Calculated properties

We ran PET-OMat-S (machine-learned potential) on Zn3Hg2S4Te (Imm2) and found that its Hill shear modulus is 21.46 GPa, its E_VRH is 56.93 GPa, its Poisson's ratio (Voigt–Reuss–Hill average) is 0.326, its longitudinal wave velocity of the polycrystalline aggregate is 3.789 km s⁻¹, its speed of sound (shear waves, polycrystal) is 1.924 km s⁻¹ and its Debye temperature derived from elastic moduli is 221.2 K.
When MgCdO2 (P4/mmm) is calculated with MACE-MPA-0 (machine-learned potential), the Hill shear modulus is 63.56 GPa, the E_VRH is 165.2 GPa, the elastic stiffness constant C11 is 233.1 GPa, the elastic stiffness constant C12 is 80.30 GPa, the elastic stiffness constant C13 is 101.7 GPa and the elastic stiffness constant C33 is 204.4 GPa.
When Hf5Se3S (Cm) is calculated with MACE-MPA-0 (machine-learned potential), the Hill shear modulus is 41.62 GPa, the E_VRH is 107.0 GPa, the Poisson's ratio (Voigt–Reuss–Hill average) is 0.286, the longitudinal wave velocity of the polycrystalline aggregate is 3.710 km s⁻¹, the speed of sound (shear waves, polycrystal) is 2.032 km s⁻¹ and the Debye temperature derived from elastic moduli is 243.5 K.
We ran PET-OMat-S (machine-learned potential) on tetragonal Al₄Co₂AgRu (I4/mmm) and found that its Hill shear modulus is 80.74 GPa, its E_VRH is 207.1 GPa, its elastic stiffness constant C11 is 264.5 GPa, its elastic stiffness constant C12 is 88.23 GPa, its elastic stiffness constant C13 is 130.9 GPa and its elastic stiffness constant C33 is 202.7 GPa.
When rhombohedral Ni₂WSi₃ (R3m) is calculated with PET-OMat-S (machine-learned potential), the Hill shear modulus is 51.51 GPa, the E_VRH is 139.8 GPa, the elastic stiffness constant C11 is 215.9 GPa, the elastic stiffness constant C12 is 122.9 GPa, the elastic stiffness constant C13 is 134.5 GPa and the elastic stiffness constant C33 is 262.0 GPa.
When triclinic GaKBr₆ (P1) (on the lattice of RbGaBr6) is calculated with DFT-PBEsol, the Hill shear modulus is 1.63 GPa, the E_VRH is 4.30 GPa, the Poisson's ratio (Voigt–Reuss–Hill average) is 0.319, the longitudinal wave velocity of the polycrystalline aggregate is 1.377 km s⁻¹ and the speed of sound (shear waves, polycrystal) is 0.711 km s⁻¹.
When NbW5Mo2 (P42/mmc) is calculated with PET-OMat-S (machine-learned potential), the Hill shear modulus is 118.8 GPa, the E_VRH is 310.6 GPa, the highest phonon frequency at q = 0 for the cell used in the calculation is 276.2 cm-1, the energy relative to the I4/mmm ordering is -1.584 meV per atom, the Poisson's ratio (Voigt–Reuss–Hill average) is 0.307 and the longitudinal wave velocity of the polycrystalline aggregate is 5.274 km s⁻¹.
When hexagonal Hf₂N₂Se (P6₃/mmc) is calculated with DFT-PBEsol, the Hill shear modulus is 79.21 GPa, the E_VRH is 206.2 GPa, the elastic stiffness constant C11 is 287.6 GPa, the elastic stiffness constant C12 is 157.2 GPa and the elastic stiffness constant C13 is 101.2 GPa.
When orthorhombic RhRu₃Y₂B₄C₂ (C222) is calculated with MACE-MPA-0 (machine-learned potential), the Hill shear modulus is 44.91 GPa, the E_VRH is 125.2 GPa, the Poisson's ratio (Voigt–Reuss–Hill average) is 0.394, the longitudinal wave velocity of the polycrystalline aggregate is 5.921 km s⁻¹, the speed of sound (shear waves, polycrystal) is 2.479 km s⁻¹ and the Debye temperature derived from elastic moduli is 361.4 K.
We ran SevenNet-l3i5 (machine-learned potential) on UFe6Ge6 (P6/mmm) and found that its Hill shear modulus is 43.67 GPa, its E_VRH is 119.3 GPa, its elastic stiffness constant C11 is 200.1 GPa, its elastic stiffness constant C12 is 123.1 GPa, its elastic stiffness constant C13 is 94.76 GPa and its elastic stiffness constant C33 is 319.1 GPa.
When rhombohedral InScN₂ (R-3m) is calculated with PET-MAD-S 1.6 (machine-learned potential), the Hill shear modulus is 114.4 GPa, the E_VRH is 286.8 GPa, the elastic stiffness constant C11 is 385.7 GPa, the elastic stiffness constant C12 is 109.6 GPa, the elastic stiffness constant C13 is 95.03 GPa and the elastic stiffness constant C33 is 373.6 GPa.
When orthorhombic Ga₅AlCu₂Gd₂ (Amm2) is calculated with PET-OMat-S (machine-learned potential), the Hill shear modulus is 40.36 GPa, the E_VRH is 103.0 GPa, the Poisson's ratio (Voigt–Reuss–Hill average) is 0.276, the longitudinal wave velocity of the polycrystalline aggregate is 4.213 km s⁻¹, the speed of sound (shear waves, polycrystal) is 2.342 km s⁻¹ and the Debye temperature derived from elastic moduli is 293.9 K.